First-principles data

IrPt3Sb8(0001) [R-3] (7.5 Å film) was studied in MS-B86bl (remark: doubtful: it includes the strain energy of another functional's geometry), where its surface energy σ equals 1.07 J m-2.
Within r2SCAN, Ti5NbIr6(001) [Immm] (12.2 Å film) is found to have an average nearest-neighbour interatomic distance of 2.613 Å, a film thickness (nucleus to nucleus) of 10.62 Å and a minimum atomic pair distance r_min of 2.496 Å.
Co2NiCu(11-20) [P3m1] (3.7 Å film) was studied in HSE06, where its N(E) within ~0.2 eV of EF equals 0.157 states/eV per atom and its largest atomic spin magnetic moment equals 2.251 μB.
BaPdSn(110) [P213] (10.0 Å film) was studied in MS-PBEl (remark: doubtful: it includes the strain energy of another functional's geometry), where its surface energy σ equals 0.65 J m-2.
Within r2SCAN, substitutional calcium on the barium site (CaBa) in Ba2Au3AgGa4 [C222] (1 in 6) is found to have a N(E) within ~0.4 eV of EF of 0.486 states/eV per atom.
Within vdW-DF3-opt2, CsAlH2(100) [Cmcm] (5.9 Å film) (remark: doubtful: the gap is so narrow that the bands may be crossed or inverted) is found to have a computed minimum direct band gap of 0.163 eV.
Within PBEsol, substitutional gold on the cadmium site (AuCd) in wurtzite-stannite Cu2CdSiSe4 (1 in 4) is found to have a computed largest energy gap near the Fermi level of 0.409 eV and a computed HOMO-LUMO energy gap ΔEHL of 0.000 eV.
Sc2Pt7RhIn6 [Pm] was studied in PET-OMat-S (machine-learned potential) (remark: doubtful: the cell and its end members may not have kept one structure), where its mixing energy relative to ScRh4In3 and ScPt4In3 in the R-3m structure equals 8.083 meV/atom.
Substitutional selenium on the oxygen site (SeO) (5-fold site) in Cd2SnO4 [Pbam] (1 in 16) was studied in PBEsol, where its substitution energy equals 2.94 eV.
Within r2SCAN, a neutral missing zirconium atom (VZr) in ordered Hf0.5Zr0.5Pd2In [P-6m2] (32-atom cell, from the pure elements) is found to have a formation enthalpy of 3.15 eV.
Within HSE06, Ca3Ir2Ge4(010) [C2/m] (8.6 Å film) is found to have a work function φ of 4.00 eV.
Se substituting for Te (next to 4 Hg) in MgCd2Hg2Te5 [F222] (1 in 15) was studied in PBEsol, where its substitution energy equals -0.07 eV.